DFT results

Within LDA on r2SCAN+rVV10 geometries, a short-circuited TiN(111)/Al0.67Sc0.33N(0001)/TiN(111) capacitor with a wurtzite film and Ti-terminated electrodes (8 cation planes thick, ordered alloy with zigzag chains of the rarer cation, rock-salt TiN strained to fit the film, abrupt single-domain model, with 1/3 N removed and 1/3 O added for each outermost cation at its top interface, polarized away from the top interface) (remark: not checked against measurements; the electrode is strained by up to 5.6%; includes any change in the interface's reconstruction) is found to have an energy of replacing N at the stoichiometric interface, relative to N2 and O2 at 0 K, uncorrected of -2.00 eV per N replaced.